Calculated properties

β-Si3N4 in P63/m, B on Si's site next to a vacancy of N, charge 0, on the N site with 3 Si at 1.73 Å, atom: N with 1 B at 1.47 Å and 2 Si at 1.76 Å, 1.5 Å from the defect
functional: r2SCAN ΔSCF
remark: such values missed their lab check
N 1s core-level shift relative to the same site in the perfect crystal: 0.25 eV
N 1s core-level shift with respect to the site-averaged pristine bulk value: 0.35 eV
initial-state N 1s binding-energy shift with respect to the corresponding site in the pristine crystal: 0.31 eV
final-state relaxation contribution to the N 1s BE shift from the perfect-lattice value at the same site: -0.06 eV

(0001) surface of α-quartz (SiO₂) with 9.7 geminal silanol groups per nm², N atom (in C11H25HfN3; bonded to H, 2 C and Hf; donating an H bond to O; N-C 1.47 to 1.48 Å, N-Hf 2.31 Å) of reacted HfCp(NMe2)3 (turned into C11H25HfN3 (with H2 from the slab, on O)), areal coverage of 0.70 per square nanometer
functional: r2SCAN ΔSCF on r2SCAN+rVV10 geometries
remark: not checked against measurements; other products may be lower
nitrogen 1s binding energy relative to that of N bonded to 2 C and one Hf in cyclopentadienyl tris(dimethylamino)hafnium vapour: 2.64 eV
initial-state N 1s CLS (ref.: N bonded to 2 C and Hf in gas-phase HfCp(NMe2)3): 2.87 eV
N 1s final-state shift with respect to N bonded to 2 C and Hf in the free HfCp(NMe2)3 molecule: -0.23 eV

Ru(0001) surface with a 1/4 ML p(2×2) oxygen adlayer in hcp hollow sites, N atom (bonded to 2 C and Mo, and to Ru of the surface; one of 2 alike) of intact adsorbed Mo(NMe2)4, areal coverage of 0.99 per square nanometer
functional: RPBE ΔSCF on r2SCAN+rVV10 geometries
remark: not checked against measurements; partly dissociated, with a bond stretched by over 18%
core-level N 1s binding-energy shift (relative to N bonded to 2 C and Mo in gaseous Mo(NMe2)4, after adding the adsorbate-free surface's work function): -0.14 eV

hexagonal GaN, As dopant on a Ga site, charge +2, atom: N with 1 As at 1.83 Å and 3 Ga at 2.04 to 2.05 Å, 1.8 Å from the defect
functional: r2SCAN ΔSCF
remark: such values missed their lab check
N 1s binding energy shift with respect to the pristine bulk: 1.86 eV
initial-state N 1s binding-energy shift with respect to the pristine crystal: 1.94 eV
core-hole screening component of the nitrogen 1s XPS chemical shift vs. the defect-free crystal: -0.08 eV

bare α-Al2O3(0001), N atom (in C4H12NSi; bonded to 2 C and Si, and to Al of the surface) of reacted SiH3(NEt2) (split into C4H12NSi (on Al and O) and H (on Al)), coverage 0.73 per nm²
functional: HSE06 ΔSCF on r2SCAN+rVV10 geometries
remark: not checked against measurements; other products may be lower
core-level N 1s binding-energy shift (relative to N bonded to 2 C and Si in gaseous SiH3(NEt2)): 0.55 eV

amorphous HfO₂ with a surface OH density of 6.7 nm⁻², N atom (bonded to 2 C and Sn; accepting an H bond from O) of intact adsorbed Sn(NMe2)4, areal coverage of 0.84 per square nanometer
functional: PBEsol ΔSCF on r2SCAN+rVV10 geometries
remark: not checked against measurements; one small patch, and a learned potential made the glass; at best metastable, as a reacted form is lower; a bond of the surface opens
N 1s core-electron binding energy shift (ΔCEBE) relative to N attached to 2 C and one Sn in gaseous Sn(N(CH3)2)4: -0.25 eV

bare AlN(10-10), N atom (bonded to 2 C, and to Al of the surface) of intact adsorbed pyridine, coverage 1.08 per nm²
functional: HSE06 ΔSCF on r2SCAN+rVV10 geometries
remark: not checked against measurements; less sure, as electrons probably drifted into a level that the hole pulls down
core-level N 1s binding-energy shift (relative to N bonded to 2 C in gaseous pyridine): 0.88 eV